First-principles data

ωB97M-V//PBE0-D3(BJ) run on gas-phase reaction Ta(NtBu)(NMe2)3 + H2O → Ta(NtBu)(NMe2)2(OH) + HNMe2 (remark: not checked against measurements) finished: ΔrH(298 K) = -47.9 kJ mol⁻¹, Gibbs free energy change of the reaction at 298 K and 1 bar = -58 kJ mol⁻¹, Gibbs free energy change of the reaction at 500 K and 1 bar = -66 kJ mol⁻¹, Gibbs free energy change of the reaction at 700 K and 1 bar = -75 kJ mol⁻¹
RPBE//PBE0-D3(BJ) run on gas-phase reaction CH2CHCHCH2 → CH2CCCH2 + H2 (remark: not checked against measurements) finished: heat of reaction, ΔH, at 298 K = 172.6 kJ mol⁻¹